DFT results

## MgPt₂Ga intermetallic [P4/mmm, #123]
DFT (PBEsol) results
remark: doubtful
average v_F: 10.15 10⁵ m/s

## PtZn₂Ga intermetallic [P4/mmm, #123]
WC results
remark: doubtful
average v_F: 9.748 10⁵ m/s

## LaTi2Zn [P4/mmm], on the lattice of LaSc2Zn
hybrid DFT (HSE06) results
average v_F: 2.126 10⁵ m/s

## HfTi2In [P4/mmm]
WC results
remark: doubtful
average v_F: 2.201 10⁵ m/s

## Rh₂CuV intermetallic [Fm-3m, #225], on the lattice of Rh2CuPb
DFT (r2SCAN) results
average v_F: 2.497 10⁵ m/s

## BaSrCuZn intermetallic [R3m, #160], on the lattice of BaSrPtZn
HSE12+SOC results
remark: doubtful
average v_F: 4.984 10⁵ m/s

## InGa intermetallic [Fd-3m, #227]
DFT (r2SCAN) results
remark: doubtful
average v_F: 9.978 10⁵ m/s

## Mg2In [I4/mmm]
rev-vdW-DF2 results
average v_F: 11.22 10⁵ m/s

## LaIn2Al [P4/mmm]
hybrid DFT (HSE06) results
remark: doubtful
average v_F: 5.508 10⁵ m/s

## Pd2InSn [P4/mmm]
LAK results
remark: doubtful
average v_F: 8.115 10⁵ m/s

## Ba₂SrNa intermetallic [F-43m, #216]
hybrid DFT (HSE06) results
remark: doubtful
average v_F: 3.246 10⁵ m/s

## yttrium copper phosphide (YCuP₂) [I-4m2, #119]
optB88-vdW results
remark: doubtful
average v_F: 4.224 10⁵ m/s